Computed values

| crystal | space group | functional | result |
|---|---|---|---|
| Mn2As | No. 129 | r2SCAN+rVV10 | energy of formation -0.4 eV/atom |
| pyrochlore Cd2Ru2O7 | - | r²SCAN | net moment 0.0 μB/atom |